According to r²SCAN+rVV10, EuMg3(BF4)8 (space group P1, No. 1) has a theoretical density of 3.02 g/cm³, an E_hull (compound itself excluded from the hull) of 25 meV atom⁻¹ and a cohesive energy per atom of 5.30 eV/atom.
At the r2SCAN level, Cd2Ti4N3 (space group P6_3mc, No. 186) shows a cell volume per atom of 12.7 Å^3/atom.
According to r2SCAN, TiVRe10N6 (space group P3m1, No. 156) (species: N2, start: crystal) has a weight fraction released as N2 in the first step of 0.40 %.
At the r2SCAN level, CuVMoS4 (space group P2_1/c, No. 14) (remark: with most of the surface rearranged) shows a mean surface energy of the equilibrium morphology of 0.86 J/m^2, a largest {hkl} Wulff area fraction of 35 %, a Wulff shape flatness of 1.78, an elongation of the equilibrium crystal habit of 1.03, a sphericity Ψ of the equilibrium particle shape of 0.88 and a formation energy E_f of 5 nm NPs of -0.765 eV/atom.
According to PBEsol, Ti4Ta5W4Al3 (space group Fm-3m, No. 225) has a compression modulus of 187 GPa.
At the r2SCAN level, PbZn8Be23Te32 (space group P-42m, No. 111) shows a theoretical density of 5.27 g/cm³, an E_hull (compound itself excluded from the hull) of 46 meV atom⁻¹ and a cohesive energy per atom of 3.17 eV/atom.
According to r²SCAN+D4, Y4As2S3 (space group P2/m, No. 10) has a compression modulus of 40 GPa.
At the r²SCAN+rVV10 level, YIn15N16 (space group I-43m, No. 217) shows a formation energy of -0.23 eV/atom.
According to r2SCAN, the (001) surface of MgNi2As2 (space group I4/mmm) (no spin) has a surface energy σ of 0.35 J/m^2.
According to r2SCAN, GdIn6GaSe20 (space group P2_1, No. 4) has a calculated band gap E_g of 1.61 eV.
At the r2SCAN level, Ti4VC2N3 (space group C2/m) shows a cell volume per atom of 9.6 Å^3/atom.
At the r2SCAN level, ordered Ge0.25Si0.75 (space group R-3m, No. 166) shows a formation energy of 0.01 eV/atom.